Computed values

At the r²SCAN+rVV10 with HSE06 band edges level, Ga<sub>In</sub> in BiIn<sub>2</sub>GaS<sub>6</sub> (bismuth indium gallium sulfide) [P2<sub>1</sub>/m] (site 2e at 0.24 0.25 0.78) shows a transition level above valence band (+1/0) of 0.10 eV, a transition level below conduction band (+1/0) of 2.62 eV, a transition level above valence band (0/-1) of 2.63 eV and a transition level below conduction band (0/-1) of 0.08 eV.